Crystal & Case & Method & Remark & Result \\
\hline
α-cristobalite SiO2(101) with 4.9 single silanols per nm² & etch step (*O)3Si(OH) + SF4(g) → (*O)3SiF + SF3(OH)(g) (SF4 replacing OH), 1.63 nm² cell & rev-vdW-DF2//r2SCAN+rVV10 & not checked against measurements & reactant adsorption energy before reaction (negative means binding) -0.38 eV; reaction energy from the separated reactants to the separated products -0.49 eV; energy of the separated products relative to the separated reactants, at the most favourable site found -0.59 eV; reaction energy before product desorption, relative to the separated reactants -0.44 eV; desorption energy of the product molecule -0.05 eV \\
Si(111), with one H on each top Si atom & etch step (*Si)3Si• + NF3(g) → (*Si)3SiF + NF2(g) (the dangling bond taking F from NF3), 1.15 nm² cell & HSE06-D3(BJ)//r2SCAN+rVV10 & not checked against measurements & E_ads of the reactant (negative if bound) -0.12 eV; reaction energy from separated reactants to separated products -3.18 eV; energy of the adsorbed products relative to the separated reactants -3.29 eV; desorption energy E_des of the volatile product 0.11 eV \\